First-principles data

C3Si (P3m1) (shear strain of +2.4% between the [0001] and [1-100] directions) was studied in DFT (PBEsol), where its elastic strain energy equals 2.929 meV/atom and its shearing stress equals 4.856 GPa.
Within PET-OMAD-S (machine-learned potential), cubic strontium titanium trioxide (+0.8% isotropic strain within the (110) plane) is found to have an elastic strain energy of 1.676 meV/atom and a mean in-plane stress σ_∥ (positive = tensile) of 2.801 GPa.
Within PET-OMat-S+D3(BJ) (machine-learned potential), ordered SnSe1.25S0.75 (Cm) (ε_[100] = -0.5%, uniaxial) is found to have an elastic strain energy of 0.117 meV/atom and a stress along the uniaxial loading direction (positive for tension) of -0.316 GPa.
InAl3O6 (R3) (+0.75% biaxial strain in the (10-10) plane) was studied in DFT (PBEsol), where its elastic strain energy equals 1.189 meV/atom and its mean in-plane stress σ_∥ (positive = tensile) equals 2.908 GPa.
Si3GeSn2 (Imm2) (ε_[001] = +1.6%, uniaxial) was studied in GFN1-xTB (tight binding), where its elastic strain energy equals 1.375 meV/atom and its stress along the uniaxial loading direction (positive for tension) equals 0.788 GPa.
Within rigid-ion Morse (force field), ordered Sn0.5Si0.5O2 (P-42_1m) ((001)-plane biaxial strain: +1.5%, cell clamped out of plane) is found to have an elastic strain energy of 7.188 meV/atom and a mean in-plane stress σ_∥ (positive = tensile) of 7.136 GPa.
KSrVO4 (Pnma) (-3% biaxial strain in the (100) plane) was studied in PET-OMAD-S (machine-learned potential), where its elastic strain energy equals 10.36 meV/atom and its mean in-plane stress σ_∥ (positive = tensile) equals -3.761 GPa.
MgCd2STe2 (Imm2) (+3% biaxial strain in the (100) plane) was studied in DFT (LDA), where its elastic strain energy equals 11.73 meV/atom and its mean in-plane stress σ_∥ (positive = tensile) equals 2.184 GPa.
zinc-blende gallium(III) antimonide (F-43m) (+3% strain along the [001] axis, no transverse cell relaxation) was studied in DFT (PBE), where its elastic strain energy equals 5.540 meV/atom and its stress along the uniaxial loading direction (positive for tension) equals 2.122 GPa.
ordered CuIn0.5Ga0.5O2 (P-3m1) (ε_[0001] = +2%, uniaxial) was studied in DFT (PBEsol), where its elastic strain energy equals 4.857 meV/atom and its stress along the uniaxial loading direction (positive for tension) equals 6.460 GPa.
Within PET-OMat-S (machine-learned potential), Nb2CAs MAX phase (+1.2% isotropic strain within the (0001) plane) is found to have an elastic strain energy of 4.515 meV/atom and a mean in-plane stress σ_∥ (positive = tensile) of 4.161 GPa.
ordered In0.2Ga0.6Al0.2N (Cm) (ε_[100] = +3%, uniaxial) was studied in DFT (PBE), where its elastic strain energy equals 9.797 meV/atom and its stress along the uniaxial loading direction (positive for tension) equals 8.585 GPa.
Within DFT (PBEsol), Sn3TiS6Se2 (Cm) (+2.4% isotropic strain within the (001) plane) is found to have an elastic strain energy of 6.258 meV/atom and a mean in-plane stress σ_∥ (positive = tensile) of 1.801 GPa.
Within PET-OMat-S+D3(BJ) (machine-learned potential), W3S5Se (Cm) (+3% biaxial strain in the (001) plane) is found to have an elastic strain energy of 25.28 meV/atom and a mean in-plane stress σ_∥ (positive = tensile) of 7.229 GPa.
TaRu3 intermetallic (Pm-3m) (+1.5% strain along the [110] axis, no transverse cell relaxation) was studied in PET-OMat-S (machine-learned potential), where its elastic strain energy equals 4.147 meV/atom and its stress along the uniaxial loading direction (positive for tension) equals 5.852 GPa.
diantimony triselenide (Sb2Se3) (Pnma) (ε_[010] = +1.5%, uniaxial) was studied in PBE+D3(BJ), where its elastic strain energy equals 1.150 meV/atom and its stress along the uniaxial loading direction (positive for tension) equals 0.938 GPa.
Within GFN1-xTB (tight binding), Ge9SnSi2 (Cm) (ε_[010] = +1.5%, uniaxial) is found to have an elastic strain energy of 1.508 meV/atom and a stress along the uniaxial loading direction (positive for tension) of 1.290 GPa.
the barium titanium tin oxide Ba3Ti2SnO9 (Cmmm) (+0.75% isotropic strain within the (010) plane) was studied in DFT (PBEsol), where its elastic strain energy equals 1.417 meV/atom and its mean in-plane stress σ_∥ (positive = tensile) equals 2.584 GPa.
Within SevenNet-0 (machine-learned potential), the iron titanium sulfide FeTi2S4 (C2/m) (+2% isotropic strain within the (001) plane) is found to have an elastic strain energy of 2.446 meV/atom and a mean in-plane stress σ_∥ (positive = tensile) of 0.830 GPa.
the tantalum tungsten molybdenum selenide TaW2MoSe8 (P3m1) ((0001)-plane biaxial strain: -3.6%, cell clamped out of plane) was studied in PBE+D3(BJ), where its elastic strain energy equals 40.23 meV/atom and its mean in-plane stress σ_∥ (positive = tensile) equals -9.342 GPa.
Within MACE-MPA-0 (machine-learned potential), strontium hafnium oxide (SrHfO3) (Cmcm) (ε_[100] = -1%, uniaxial) is found to have an elastic strain energy of 1.138 meV/atom and a stress along the uniaxial loading direction (positive for tension) of -2.646 GPa.
the rubidium silver iron fluoride Rb4AgFeF8 (C2/m) (+2% strain along the [010] axis, no transverse cell relaxation) was studied in SevenNet-l3i5 (machine-learned potential) (remark: not the ground state), where its elastic strain energy equals 1.623 meV/atom and its stress along the uniaxial loading direction (positive for tension) equals 1.255 GPa.
Within GFN1-xTB (tight binding), CuAu-ordered Ga2PAs (P-4m2) (+0.5% uniaxial strain along [001]) is found to have an elastic strain energy of 0.113 meV/atom and a stress along the uniaxial loading direction (positive for tension) of 0.322 GPa.
VLiAsO5 (Pnma) (ε_[100] = +1.5%, uniaxial) was studied in SevenNet-0 (machine-learned potential), where its elastic strain energy equals 0.342 meV/atom and its stress along the uniaxial loading direction (positive for tension) equals 0.571 GPa.